Calculated properties

FeMgOF3 (Cc, monoclinic) / r²SCAN+U / maximum on-site magnetic moment: 3.83 Bohr magnetons / μ0M: 0.00 T / energy of the lowest non-ferromagnetic order relative to the ferromagnetic state: -190 meV per magnetic atom
FeCl2F (Immm, orthorhombic) / r²SCAN+rVV10 / ΔHf: -1.6 eV atom⁻¹
ZrTi2W2 (I4/mmm) / PBE / shear modulus G: 61 GPa / Young's modulus E: 161 GPa
FeNiAs (P4/nmm) / PBE / maximum on-site magnetic moment: 2.20 Bohr magnetons / μ0M: 0.00 T / abs((N_↑ − N_↓)/(N_↑ + N_↓)) at EF: 0.0 % / energy of the lowest non-ferromagnetic order relative to the ferromagnetic state: -108.4 meV per magnetic atom
lanthanum copper molybdenum oxide La4Cu3MoO12 (Im-3m, cubic) / r2SCAN / maximum on-site magnetic moment: 0.45 Bohr magnetons / μ0M: 0.00 T / abs((N_↑ − N_↓)/(N_↑ + N_↓)) at EF: 0.0 % / energy of the lowest non-ferromagnetic order relative to the ferromagnetic state: -47 meV per magnetic atom
cesium barium bromide CsBa2Br5 (I4/mcm, tetragonal) / r2SCAN / ε∞ (r2SCAN): 3.17
Li5Ga (P-3m1) / PBE / net magnetic moment μ: 0.0 μB/atom
SrSiO3 (P2_1, monoclinic) / PBE / ρ: 3.60 g/cm³ / energy above the lowest-energy combination of other phases: 49 meV per atom / E_coh per atom: 6.07 eV atom⁻¹ [lab value: SrSiO3 (monoclinic, C2/c): density = 3.65 g/cm³]